r²SCAN gives Al₂Au₂Tb [P4/nmm, no. 129] an E_f of -0.8 eV atom⁻¹.

r²SCAN gives STaTe [P2/m, no. 10] a density ρ of 7.69 g/cm³, an energy above the lowest-energy combination of other phases of 56 meV/atom, an atomisation energy per atom of 5.14 eV atom⁻¹ and a DOS at EF of 0.43 per eV per atom.

r²SCAN+rVV10 predicts that Ba₃Zn₅ [P6₃/mmc, no. 194] has a net magnetic moment μ of 0.0 μB/atom.

the study of a defect (r²SCAN+rVV10, against HSE06's band edges) gives Hg on Al's site in Cu2InAlTe4 [I-4] a formation energy of the defect with the Fermi level at mid-gap, under growth conditions that favour it of -0.14 eV.